Simulation summary

When SiC (4H, P63mc) is measured, the defect level below the conduction band is 127 meV (for As, donor, cubic site). Within HSE06 + a hydrogenic model with r2SCAN's band mass, As(C) in zinc-blende SiC (remark: this method missed its lab check) is found to have a (+1/0) thermodynamic transition level above the valence band edge of 2.19 eV and a (+1/0) thermodynamic transition level below the conduction band edge of 0.04 eV.
Within GGA-PBEsol, wurtzite AlN containing 33.3 at.% lanthanum relative to total cations (fully relaxed, single Al32La16N48 SQS, single domain) (remark: not checked against measurements) is found to have a second-order elastic constant C11 of 188 GPa, a second-order elastic constant C12 of 107 GPa, a second-order elastic constant C13 of 100 GPa, a second-order elastic constant C33 of 225 GPa and a second-order elastic constant C44 of 40 GPa.
the reaction SiF* → F* + Si* on Si-terminated TaSi2(10-12) was studied in rev-vdW-DF2 (remark: the surface itself rearranges; the barrier may be too low, as DFT didn't follow the whole path; a much lower path may exist), where its F-Si separation at the saddle point for the dissociating bond equals 2.33 Å, its transition-state imaginary-mode wavenumber with immobile slab atoms, sign dropped equals 72 cm-1, its Bader charge on the adsorbate in the transition state (net) equals -0.67 e and its ZPE difference between transition state and initial state equals -0.04 eV.
an adlayer of MeCp on Sc/Si-terminated ScSi(010) (axes c < a < b) (A = 1.16 nm²) was studied in rev-vdW-DF2, where its Φ at 3.4 adsorbates per nm² equals 3.65 eV, its Bader net charge per adsorbed species (mean) at 3.4/nm² equals -0.70 e, its Φ at 4.3 adsorbates per nm² equals 4.03 eV and its Bader net charge per adsorbed species (mean) at 4.3/nm² equals -0.65 e.
Slip by 1/3[1-100] on the (0001) plane in Mg [P63/mmc, #194] was studied in LDA on r2SCAN geometries (remark: not checked against measurements), where its unstable stacking fault energy γ_usf with relaxation only normal to the slip plane equals 98.0 mJ/m² and its generalized stacking fault energy (GSFE) at the end of the slip path, relaxed only normal to the fault plane equals 37.8 mJ/m².
the reaction SiN(CH3)2* + H* → HN(CH3)2* + Si* on Si-terminated hexagonal MoSi2(10-11) was studied in r2SCAN+rVV10//rev-vdW-DF2 (remark: the same calculation in rev-vdW-DF2 missed its lab check; the saddle is only one stage's, and another may be higher; DFT didn't follow the whole path), where its activation barrier from reactants adsorbed at infinite separation equals 1.57 eV.
A Ga atom (bonded to 4 O; 2.73 Å from the defect) at an O vacancy (charge +2; the missing O was bonded to 1 In and 2 Ga; nearest metals Ga at 2.4 Å, Zn at 2.7 Å, Ga at 2.7 Å, In at 2.8 Å and Zn at 2.8 Å) in a-InGaZnO4 (cooling rate 3 K/ps) was studied in HSE06 on r2SCAN geometries (remark: such values missed their lab check; a learned potential made the glass), where its ⁷¹Ga QCC (C_Q) equals 19.7 MHz.
Within RPBE-D3//r2SCAN+rVV10, NH3 adsorption on Si(100)-2×1 with a single F on each atom of every dimer (molecular adsorbate, areal density 0.85 nm⁻²) (remark: not checked against measurements) is found to have an adsorption energy E_ads (negative = exothermic) of -0.47 eV.
Within r2SCAN+rVV10, HfCl4 adsorbed on a full inhibitor layer of bis(dimethylamino)dimethylsilane (bound by SiMe2(NMe2)2 + H* → SiC4H12N* + C2H7N; 1.7 per nm²) on non-crystalline HfO2 with 6.7 surface OH groups per square nanometer (supercell area of 1.19 nm²) (remark: one patch of a glass that a learned potential made) is found to have a d_min(Cl_molecule–Hf_surface) of 2.66 Å, a d_min(Hf_molecule–O_surface) of 2.11 Å, a z(Hf, precursor) − z(top heavy atom, undisturbed layer) of -3.2 Å and a Bader net charge of the adsorbate of -0.16 e.
a Ga dangling bond (backed by three N) with added F near the interface of Al2SiO5 on GaN(0001) (0.8 Å deep in GaN, interface 1, Ga-face (0001) GaN/Al2SiO5) was studied in HSE (remark: one site in one model; shallow levels aren't counted; a lower structure may be missing; the passivant also bonds to other atoms), where its stable charge state across the GaN band gap equals 0.00 e.
The reaction EtOH → C2H5O* + H* (by C-H scission, with the H going to the surface's N; EtOH = ethanol) on bare TiN(100) surface (supercell area of 1.16 nm²) was studied in r2SCAN+rVV10 (remark: not checked against measurements), where its reaction energy to the adsorbed products, relative to the separated reactants equals 0.15 eV.
α-cristobalite SiO2(101) precovered with 4.9 F/nm², with 3.7 O/nm² each then replaced by 2 F (cell area 1.63 nm²) was studied in r2SCAN+rVV10 (remark: from a provisional projection), where its mean ICOHP per F-Si bond, added F with 1 Si neighbors equals -9.16 eV and its average F–Si ICOBI of added F atoms coordinated to 1 Si equals 0.68.
atomic Br adsorbed on Si-terminated HfSi(210) (axes b < c < a) was studied in detailed balance with unit sticking on optB88-vdW//rev-vdW-DF2 (remark: the same calculation in rev-vdW-DF2 missed its lab check on binding energies), where its log₁₀ of the desorption rate coefficient in s⁻¹ at 200 °C equals -23.5, its log₁₀ of the desorption rate coefficient in s⁻¹ at 300 °C equals -17.0 and its log₁₀ of the desorption rate coefficient in s⁻¹ at 400 °C equals -12.4.
Within r²SCAN, β-Ga2O3 (space group C2/m) doped with 9.5×10²⁰ cm⁻³ Al substituting for 2.5% of the Ga (ordered array of neutral impurities, 6 nearest-neighbor O, pure host's r2SCAN lattice, local symmetry C_s, spin-orbit coupling neglected) (remark: not checked against measurements; another form is close in energy, and other methods may prefer it) is found to have a number of free carriers each dopant contributes to the host bands of 0.00.
Within DD-r2SCAN, Fe on Al's site in α-Al2O3 [R-3c] (net spin 3 μB at charge +2 and 2 μB at charge +1) (remark: such values missed their lab check) is found to have a vertical emission energy for radiative electron capture at charge state +2 of 7.95 eV, a Franck-Condon photoionization energy for electron release from charge +1 of 9.67 eV, an E_em for hole capture at q = +1 (vertical, if radiative) of 0.48 eV and a vertical optical ionization energy, hole to the valence band, initial charge state +2 of 2.20 eV.
the Si–Si bond-breaking reaction between HF2⁻ and SiH(GeH3)(SiH3)-SiH3, a cluster model for SiGe, in water (3 additional explicit water molecules, 1 M etchant, direct pathway without an adduct, not the lowest path found) was studied in ωB97M-V/C-PCM//B3LYP-D4 (remark: this method missed its lab check), where its free energy of activation ΔG_act (25 °C, max. rise from reactants or any prior minimum) equals 137.5 kJ mol⁻¹.